First-principles data

Compound	System	Theory	Remark	Ti 2p3/2 core-level binding energy relative to EF (calibrated against one experimental peak) [eV]
clean TiN(100) surface	surface Ti atom (bonded to H and 5 N; 0.1 Å below the adsorbate-free surface's top heavy atom; one of 2 alike) beside intact adsorbed SiH3Cl, adsorbed at an areal density of 0.86/nm²	r²SCAN ΔSCF on r²SCAN+rVV10 geometries	its lab check passed, but had no case like this; its calibration, in a metal, may not carry over; at best metastable, as a reacted form is lower	454.72